DFT results

Q: What does HISS give for an As dangling bond (backed by one As, one Ga and one In) with added SH near the interface of Al2O3 on As-terminated In0.5Ga0.5As(001) (1.3 Å from interface 2 on the In0.5Ga0.5As side, bottom As-terminated In0.5Ga0.5As(001) surface in contact with Al2O3) (remark: one site in one model; shallow levels aren't counted; a lower structure may be missing; the passivant also bonds to other atoms; the passivant doesn't stay bonded at the defect; the defect moves or rebonds away from this site; a nearby site is lower; a lower state of another sort isn't counted; its depth differs with its charge)?
A: The thermodynamically stable charge state for E_F at the In0.5Ga0.5As valence band maximum is 0.00 e and the stable defect charge state at E_F = E_C of In0.5Ga0.5As is -2 e.